First-principles data

According to B3LYP, SbSeI (Pnma) (lattice parameters and atomic positions from r2SCAN+rVV10) has a theoretical Eg^dir of 2.44 eV. At the HSEsol level, Cr₇C₃ (Pnma) shows a theoretical band gap Eg of 0.00 eV. When Cr7C3 (hexagonal, P63mc) is measured, the band gap is 0 eV (metallic, no gap). According to DFT-r2SCAN, Tl₃PS₄ (Pnma) has a theoretical band gap Eg of 2.43 eV. Experiment gives Tl3PS4 (Pnma) a band gap of 2.0 eV (from S K emission and absorption edges, error 0.2 eV, X-ray emission and absorption). At the DFT-r2SCAN level, alpha-V₂O₅ (Pmmn) shows a cohesive energy E_coh of 5.81 eV atom⁻¹. Measurements on V2O5 (Pmmn) find a cohesive energy of 5.68 eV per atom (atomization enthalpy at 298 K, from measured heats, thermochemical cycle).